| Compound | Symmetry | System | Method | Remark | Result |
|---|---|---|---|---|---|
| ZrCo3B2 | R-3m | Y substitutional on Zr (Y_Zr) (site 1 of 2), sublattice concentration 1/6 | DFT (PBEsol) | - | N(E) within ~0.4 eV of EF 0.594 states/eV per atom |
| monoclinic V6C5 | C2/m | - | vdW-DF-cx | - | N(E) within ~0.4 eV of EF 0.482 states/eV per atom |
| YTaN2 | Pnma | - | HSE06 hybrid DFT | - | N(E) within ~0.4 eV of EF 0.124 states/eV per atom |
| Mg2InGa | P4/mmm | neutral In-on-Mg antisite, 32-atom cell | rVV10 | - | N(E) within ~0.4 eV of EF 0.393 states/eV per atom |
| Sr3Pd4Sb4 | Immm | - | TM | - | N(E) within ~0.4 eV of EF 0.476 states/eV per atom |
| KBaMo6Te6 | P-6 | - | r2SCAN meta-GGA | doubtful | N(E) within ~0.4 eV of EF 0.271 states/eV per atom |
| La3CuAl3Si2 | P31m | - | HSE06 hybrid DFT | - | N(E) within ~0.4 eV of EF 0.369 states/eV per atom |
| YZr2Cu9 | R-3m | neutral Y-on-Zr antisite defect (Y_Zr), supercell of 36 atoms | HSE12s | - | N(E) within ~0.4 eV of EF 0.558 states/eV per atom |
| TiMoFe | Imma | - | DFT (PBEsol) | - | N(E) within ~0.4 eV of EF 1.154 states/eV per atom |
| PdAu12Ag3 | P4/mmm | - | HSE12s | - | N(E) within ~0.4 eV of EF 0.248 states/eV per atom |
| FeBiO4 | I41md | - | r2SCAN+rVV10 | - | N(E) within ~0.4 eV of EF 0.161 states/eV per atom; degree of spin polarisation around EF 61.83 %; largest single-site spin moment (m_max) 4.047 μ_B |
| Ta2RhAl3 | P63/mmc | - | HSE06 hybrid DFT | - | N(E) within ~0.4 eV of EF 0.457 states/eV per atom |
| Al2GaP3 | C2/m | - | HSE06 hybrid DFT | - | N(E) within ~0.4 eV of EF 0.321 states/eV per atom |
| Hf4S4Se3Te | P3m1 | O substituting for S (site 1 of 4), 1 in 12 | r2SCAN+D3(BJ) | - | N(E) within ~0.4 eV of EF 0.149 states/eV per atom |
| NbRh3 | Pm-3m | - | TPSS | - | N(E) within ~0.4 eV of EF 0.613 states/eV per atom |
| CsTcCl6 | R-3m | - | optB88-vdW | doubtful: the average over energy may be far from the value at the Fermi level itself, and can even change the other way | N(E) within ~0.4 eV of EF 0.868 states/eV per atom |